[DD-RSH-CAM] HfO₂ [P4₂/nmc], Ir substitutional on Hf (remark: this charge state isn't settled): minimum Ir–O interatomic distance in charge state +7 = 1.82 Å, Ir off-site displacement, q = +7 = 0.40 Å, minimum Ir–O interatomic distance in charge state +6 = 1.83 Å, Ir off-site displacement, q = +6 = 0.34 Å, minimum Ir–O interatomic distance in charge state +1 = 1.86 Å, Ir off-site displacement, q = +1 = 0.37 Å
[DD-RSH-CAM] rutile GeO2 [P42/mnm], Ir on Ge's site: minimum Ir–O interatomic distance in charge state +3 = 1.88 Å, Ir off-site displacement, q = +3 = 0.04 Å, minimum Ir–O interatomic distance in charge state +2 = 1.86 Å, Ir off-site displacement, q = +2 = 0.00 Å, minimum Ir–O interatomic distance in charge state +1 = 1.92 Å, Ir off-site displacement, q = +1 = 0.01 Å